Simulation summary

GGA-PBEsol predicts that monoclinic Hf2NbO8Ti (P2, monoclinic) (remark: doubtful) has a mean density of states in a window of roughly ±0.4 eV centred on E_F of 0.331 states/eV per atom and a DOS spin polarization near E_F of 51.09 %.
GGA-PBEsol gives orthorhombic FeGe2 (Fmmm, orthorhombic) (-1% equibiaxial strain in (001)) a lattice parameter a of 4.909 Å, a b of 8.150 Å, a lattice parameter c of 8.165 Å, a mass per unit volume of 8.178 g/cm^3, a ⟨d_NN⟩ of 2.485 Å and a minimum first-shell distance around Ge of 2.499 Å. Experiment gives unstrained FeGe2 (tetragonal, I4/mcm) a density of 7.7 g/cm³.
PET-OMat-S (machine-learned potential) gives hexagonal B2Re (P63/mmc, hexagonal) (+2% uniaxial deformation along [1-100], cell otherwise fixed) a strain-induced change in total energy of 7.704 meV/atom and a σ_uniaxial (tensile > 0) of 13.47 GPa.
rVV10 gives Ge4SSe2Te (Pm) (+2.25% biaxial strain in the (001) plane) a lowest ω_opt(Γ) (< 0 if imaginary) of 23.77 1/cm.
HSE06@PBE predicts that an ultrathin sheet of GeSb2Se2Te2 (under an in-plane biaxial strain of -1.5%) (remark: doubtful) has an electron affinity (EA) of 4.93 eV.
GGA-PBEsol gives a sheet of GeSb2SeTe3 (-0.5% biaxial strain in its plane) a ⟨d_NN⟩ of 2.880 Å, a thickness excluding van der Waals radii of 10.88 Å, a minimum first-shell distance around Sb of 2.759 Å and a distance from Sb to its farthest first-shell neighbor of 3.117 Å.
MACE-MPA-0 (machine-learned potential) gives ZrNiSi2 (Pmc21) (+1% biaxial strain in the (100) plane) a strain-induced change in total energy of 2.509 meV/atom and a mean in-plane normal stress in the tension-positive convention of 2.681 GPa.
PBE+D3(BJ) gives hexagonal MoNbS4 (P-6m2, hexagonal) (+3% equibiaxial strain in (0001)) a lattice parameter a of 3.323 Å, a lattice parameter c of 11.89 Å, a mass per unit volume of 4.633 g/cm^3, a ⟨d_NN⟩ of 2.456 Å, a minimum first-shell distance around Mo of 2.441 Å and a distance from Mo to its farthest first-shell neighbor of 2.441 Å.
GGA-PBEsol gives SnSi4C5 (R3m) (+2.4% biaxial strain in the (11-20) plane) a calculated band gap of 0.49 eV.
PET-OMAD-S (machine-learned potential) predicts that tetragonal CuO (P42/mmc, tetragonal) ([001] axis strained uniaxially by +1.5%) has a strain-induced change in total energy of 1.473 meV/atom and a σ_uniaxial (tensile > 0) of 2.986 GPa.
GGA-PBEsol gives tetragonal BrCl2CsPb (P4/mmm, tetragonal) ([001] axis strained uniaxially by +2.25%) a CBM effective mass of 0.21 m₀.
SevenNet-0 (machine-learned potential) predicts that monoclinic C2CsLuO6 (C2/c, monoclinic) (external pressure of 10 GPa) has an average volume per atom of 12.4 A^3/atom.